First-principles data

formula; symmetry; system; method; remark; result
hydroxylated monoclinic ZrO2(-111), with 4.5 bridging OH per nm²; -; "surface O atom (bonded to 3 Zr, and to Si of the adsorbate; 0.9 Å below the adsorbate-free surface's top heavy atom) beside intact adsorbed SiH2I2, coverage 0.75 per nm²"; PBEsol ΔSCF on r2SCAN+rVV10 geometries; "its lab check passed, but had no case like this; at best metastable, as a reacted form is lower; a bond of the surface opens"; "O 1s BE (vs. E_vac of the adsorbate-free surface, one-point calibration to experiment) 535.25 eV; O 1s CLS relative to the substrate component 0.42 eV"
Ge4SeS3; P-1; interstitial Cl, an ordered alloy, with the pure elements as reservoirs; r2SCAN+rVV10 with HSE06 band edges; "a lower state may be missing; not converged with the cell's size; not checked against measurements"; "defect formation enthalpy with the Fermi energy at midgap 0.08 eV; defect charge state q (EF at midgap) -1 e"
am-Ga2O3; -; "Ga atom (bonded to 5 O; 3.91 Å from the defect) (the lower in coupling of 2 such) at an O vacancy holding one H (charge +1; as H on metal; the missing O was bonded to 3 Ga; nearest metals Ga at 1.7 Å, Ga at 1.9 Å, Ga at 2.8 Å, Ga at 2.9 Å and Ga at 3.2 Å)"; HSE06 on r2SCAN geometries; "such values missed their lab check; a learned potential made the glass"; ⁷¹Ga C_Q -21.6 MHz
monoclinic HfO2(-111) hydroxylated to 2.3 bridged and 2.3 terminal OH groups/nm²; -; "surface Hf atom (bonded to 6 O, and to O of the adsorbate; 1.6 Å below the adsorbate-free surface's top heavy atom; one of 2 alike) beside intact adsorbed SO2, 0.76 nm⁻² coverage"; HSE06 ΔSCF on r2SCAN+rVV10 geometries; "its lab check passed, but had no case like this; less sure for a transition metal in a compound"; Hf 4f7/2 CLS relative to the substrate component 0.34 eV